Simulation summary

Task: estimate the binary-encounter-Bethe (BEB) theory on G0W0 levels//ωB97X-D3(BJ) result for gaseous TeBr(NH2) (name: amidobromotellurium) (remark: not checked against measurements).
Answer: electron energy at the peak of the ionization cross section 59 eV

Q: What does binary-encounter-Bethe (BEB) theory on G0W0 levels//ωB97X-D3(BJ) give for gaseous OSiMe3 (name: trimethylsiloxyl radical) (remark: not checked against measurements)?
A: The electron energy at the peak of the ionization cross section is 74 eV.

Task: estimate the binary-encounter-Bethe (BEB) theory on G0W0 levels//ωB97X-D3(BJ) result for gaseous InH3(NHMe2) (name: (dimethylamine)trihydridoindium) (remark: not checked against measurements).
Answer: electron energy at the peak of the ionization cross section 73 eV

Q: What does binary-encounter-Bethe (BEB) theory on G0W0 levels//ωB97X-D3(BJ) give for gaseous SeH(NMe2) (name: (dimethylamido)hydridoselenium) (remark: not checked against measurements)?
A: The electron energy at the peak of the ionization cross section is 68 eV.

Q: What does binary-encounter-Bethe (BEB) theory on G0W0 levels//ωB97X-D3(BJ) give for gaseous Te(NH2)(OtBu) (name: amido(tert-butoxo)tellurium) (remark: not checked against measurements)?
A: The electron energy at the peak of the ionization cross section is 70 eV.

Q: What does binary-encounter-Bethe (BEB) theory on G0W0 levels//ωB97X-D3(BJ) give for gaseous Al(O2CH)3 (name: tris(formato)aluminium) (remark: not checked against measurements)?
A: The electron energy at the peak of the ionization cross section is 94 eV.

Q: What does binary-encounter-Bethe (BEB) theory on G0W0 levels//ωB97X-D3(BJ) give for gaseous GeH3 (name: germyl radical) (remark: not checked against measurements)?
A: The electron energy at the peak of the ionization cross section is 54 eV.

Q: What does binary-encounter-Bethe (BEB) theory on G0W0 levels//ωB97X-D3(BJ) give for gaseous SiH3O (name: siloxy radical) (remark: not checked against measurements)?
A: The electron energy at the peak of the ionization cross section is 76 eV.

Task: estimate the binary-encounter-Bethe (BEB) theory on G0W0 levels//ωB97X-D3(BJ) result for gaseous Si(SiH3)F (name: fluoro(silyl)silicon) (remark: not checked against measurements).
Answer: electron energy at the peak of the ionization cross section 64 eV

Q: What does binary-encounter-Bethe (BEB) theory on G0W0 levels//ωB97X-D3(BJ) give for gaseous SiH2(OMe) (name: dihydrido(methoxo)silicon) (remark: not checked against measurements)?
A: The electron energy at the peak of the ionization cross section is 72 eV.

Task: estimate the binary-encounter-Bethe (BEB) theory on G0W0 levels//ωB97X-D3(BJ) result for gaseous SiF3(SMe) (name: trifluoro(methanethiolato)silane) (remark: not checked against measurements).
Answer: electron energy at the peak of the ionization cross section 88 eV

Q: What does binary-encounter-Bethe (BEB) theory on G0W0 levels//ωB97X-D3(BJ) give for gaseous GaH2(NiPr2) (name: (diisopropylamido)dihydridogallium) (remark: not checked against measurements)?
A: The electron energy at the peak of the ionization cross section is 74 eV.

Task: estimate the binary-encounter-Bethe (BEB) theory on G0W0 levels//ωB97X-D3(BJ) result for gaseous AlF(NH2) (name: amidofluoroaluminium) (remark: not checked against measurements).
Answer: electron energy at the peak of the ionization cross section 78 eV

Q: What does binary-encounter-Bethe (BEB) theory on G0W0 levels//ωB97X-D3(BJ) give for gaseous AlMe2(NSi2H6) (name: (disilylamido)dimethylaluminium) (remark: not checked against measurements)?
A: The electron energy at the peak of the ionization cross section is 65 eV.

Q: What does binary-encounter-Bethe (BEB) theory on Hartree-Fock orbitals with an ωB97M-V threshold give for gaseous GeMe3(CF3) (name: trimethyl(trifluoromethyl)germane) (remark: not checked against measurements; its ionization threshold is unsure)?
A: The electron energy at the peak of the ionization cross section is 86 eV.

Task: estimate the binary-encounter-Bethe (BEB) theory on G0W0 levels//ωB97X-D3(BJ) result for gaseous PI3 (name: phosphorus triiodide) (remark: not checked against measurements).
Answer: electron energy at the peak of the ionization cross section 52 eV